formula, space group, case, theory, result
V2Li3O5, P-1, -, r2SCAN+U, volume 8.7 Å³ per atom
Pd2Ir4P3, I4/mmm, (001) face, r²SCAN, surface energy 1.36 J/m²
rocksalt BaPo, -, -, r2SCAN+rVV10, net moment 0.00 μB per atom
HfPdF6, R-3, -, r²SCAN, volume 15.2 Å³ per atom
NiSbTe, P213, -, r²SCAN, net moment 0.00 μB per atom
MoBaN2, P4/nmm, -, r²SCAN, energy of formation -0.67 eV per atom
BaEuSi4, I-4m2, -, r²SCAN, bulk modulus 57 GPa
B1 GdN, -, -, r²SCAN, bulk modulus 159 GPa